Computed values

ordered Cd0.25Zn0.75O (Pm, monoclinic), neutral Cd vacancy (site 1 of 2), 32-atom cell by SOGGA (remark: doubtful: the moment doesn't fit the electron count, so bands are partly filled on this k-mesh) -> total spin moment ms of the cell 1.387 μ_B, highest spin magnetic moment among all atomic sites 0.317 μ_B
CuSiO3 (Pmma), Nb substituting for Si, 25% Nb by optB88-vdW+U (remark: not the ground state) -> total spin moment ms of the cell 3 μ_B, highest spin magnetic moment among all atomic sites 0.539 μ_B
RbIn5S8 (C2/m, monoclinic), As incorporated on the S sublattice (site 4 of 4), 1 in 16 by PBEsol -> total spin moment ms of the cell 0.981 μ_B, highest spin magnetic moment among all atomic sites 0.252 μ_B
Cd4Zn2Se5Te (P3m1, trigonal), Sb incorporated on the Se sublattice (site 2 of 5), 1 in 15 by r2SCAN (remark: doubtful) -> total spin moment ms of the cell 0.373 μ_B, highest spin magnetic moment among all atomic sites 0.070 μ_B
FeGe3 (P-1), neutral Ge vacancy (site 2 of 3), 32-atom cell by LDA -> total spin moment ms of the cell 0.001 μ_B, highest spin magnetic moment among all atomic sites 0.001 μ_B
MoVSe4 (Pmma, orthorhombic), neutral Se-on-vanadium antisite defect, 24-atom cell by r²SCAN+rVV10 (remark: doubtful) -> total spin moment ms of the cell 2.442 μ_B
Mg2Sc3GaO8 (Cm, monoclinic), N incorporated on the O sublattice (site 5 of 8), 1 in 16 by PBEsol -> total spin moment ms of the cell 1 μ_B, highest spin magnetic moment among all atomic sites 0.620 μ_B
sillimanite (Al2SiO5), Bi incorporated on the Si sublattice, 1 in 4 by PBEsol+SOC -> total spin moment ms of the cell 0.999 μ_B, highest spin magnetic moment among all atomic sites 0.311 μ_B, largest orbital moment magnitude on any atom 0.002 μ_B
SnSi6 (Cm, monoclinic), neutral Sn vacancy (site 1 of 2), 42-atom cell by BLYP (remark: doubtful) -> total spin moment ms of the cell 0.375 μ_B, highest spin magnetic moment among all atomic sites 0.028 μ_B
RbFeS2O8 (P-3, trigonal), neutral O vacancy (4-fold site), 36-atom cell by PBEsol (remark: not the ground state) -> total spin moment ms of the cell 15 μ_B, highest spin magnetic moment among all atomic sites 3.920 μ_B
Na2ScSbSe4 (P2/m, monoclinic), Sn incorporated on the Sb sublattice, 1 in 4 by rVV10 (remark: doubtful) -> total spin moment ms of the cell 0.007 μ_B, highest spin magnetic moment among all atomic sites 0.001 μ_B
La3BiO3 (C2/m, monoclinic), Hf incorporated on the La sublattice (site 1 of 3), 1 in 18 by r²SCAN+rVV10 -> total spin moment ms of the cell 1 μ_B, highest spin magnetic moment among all atomic sites 0.039 μ_B
KCuS (P6_3/mmc, hexagonal), neutral Cu-on-S antisite defect, 24-atom cell by vdW-DF2 (remark: doubtful) -> total spin moment ms of the cell 0.077 μ_B, highest spin magnetic moment among all atomic sites 0.009 μ_B
stannite Cu2CdSnSe4 (I-42m, tetragonal), Ti incorporated on the Cu sublattice, 1 in 10 by B1WC (remark: doubtful: the k-mesh, or the interpolation on it, may be too coarse) -> total spin moment ms of the cell 1 μ_B, highest spin magnetic moment among all atomic sites 0.889 μ_B
LaMnRhGe2 (I-4m2), neutral Rh vacancy, 30-atom cell by r2SCAN (remark: doubtful: the result may have an error that comes from the set-up or the analysis) -> total spin moment ms of the cell 0.239 μ_B
Cs2ScAgF6 (Fm-3m, cubic), neutral Ag-on-Sc antisite defect, 40-atom cell by MS0 -> total spin moment ms of the cell 1.999 μ_B, highest spin magnetic moment among all atomic sites 0.457 μ_B
LiZrCoGe (F-43m, cubic), neutral Co-on-Li antisite defect, 32-atom cell by PBEsol -> total spin moment ms of the cell 2.001 μ_B, highest spin magnetic moment among all atomic sites 1.305 μ_B
CrHfCN (P3m1, trigonal), neutral Hf vacancy (next to 6 N), 48-atom cell by HSE03 -> total spin moment ms of the cell 31.96 μ_B, highest spin magnetic moment among all atomic sites 2.639 μ_B
CrVP2O8F2 (P-1, triclinic), neutral P vacancy, 28-atom cell by r2SCAN -> total spin moment ms of the cell 1 μ_B, highest spin magnetic moment among all atomic sites 1.001 μ_B
langasite-type Sr3Fe3Si2SbO14, Ni incorporated on the Fe sublattice, 1 in 6 by vdW-DF2 (remark: not the ground state) -> total spin moment ms of the cell 28 μ_B, highest spin magnetic moment among all atomic sites 4.004 μ_B
Ni7Si (Fm-3m, cubic), neutral C in an interstitial position, 32-atom cell by r2SCAN (remark: doubtful) -> total spin moment ms of the cell 12.29 μ_B
2H-SiC, vanadium incorporated on the Si sublattice, 1 in 18 by r2SCAN -> total spin moment ms of the cell 0.999 μ_B, highest spin magnetic moment among all atomic sites 0.984 μ_B
HfTi2SiO8 (Imm2), neutral Ti vacancy (site 2 of 2), 48-atom cell by PBEsol+SOC (remark: doubtful: the moment doesn't fit the electron count, so bands are partly filled on this k-mesh) -> total spin moment ms of the cell 3.845 μ_B, highest spin magnetic moment among all atomic sites 0.507 μ_B, largest orbital moment magnitude on any atom 0.002 μ_B
MgCd2ZnO4 (Cm, monoclinic), N incorporated on the O sublattice (site 6 of 8), 12.5% N by LDA -> total spin moment ms of the cell 1 μ_B, highest spin magnetic moment among all atomic sites 0.486 μ_B
In2B5N7 (Cm), Si substituting for B (site 4 of 5), 1 in 15 by PBEsol (remark: doubtful) -> total spin moment ms of the cell 0.185 μ_B, highest spin magnetic moment among all atomic sites 0.019 μ_B
K2CaMgAs2 (P-4m2, tetragonal), Sn incorporated on the As sublattice, 1 in 8 by MS0 -> total spin moment ms of the cell 1 μ_B, highest spin magnetic moment among all atomic sites 0.321 μ_B
ordered SnS1.5Se0.5 (Cm, monoclinic), As incorporated on the S sublattice (site 3 of 3), 8.33% As by rev-vdW-DF2 (remark: doubtful) -> total spin moment ms of the cell 0.222 μ_B, highest spin magnetic moment among all atomic sites 0.038 μ_B
Al2B2P3Sb (R3m, rhombohedral), neutral P vacancy (site 3 of 3), 32-atom cell by B1WC -> total spin moment ms of the cell 1 μ_B, highest spin magnetic moment among all atomic sites 0.310 μ_B
LiAgGa2S4 (I-42m), Ge substituting for Ga, 1 in 8 by LDA (remark: doubtful) -> total spin moment ms of the cell 0.093 μ_B, highest spin magnetic moment among all atomic sites 0.020 μ_B
Cu2ZnSnS4 (I-42m), Mn substituting for Cu, 12.5% Mn by PBEsol (remark: doubtful: the moment doesn't fit the electron count, so bands are partly filled on this k-mesh) -> total spin moment ms of the cell 4.446 μ_B, highest spin magnetic moment among all atomic sites 3.746 μ_B
BeSe (P4/nmm, tetragonal), neutral Be vacancy, 64-atom cell by r²SCAN+rVV10 (remark: doubtful: the moment doesn't fit the electron count, so bands are partly filled on this k-mesh) -> total spin moment ms of the cell 1.333 μ_B, highest spin magnetic moment among all atomic sites 0.153 μ_B
In3Ga5P7As (Pmm2, orthorhombic), neutral In vacancy (site 1 of 3), 32-atom cell by AM05 (remark: doubtful) -> total spin moment ms of the cell 0.331 μ_B, highest spin magnetic moment among all atomic sites 0.066 μ_B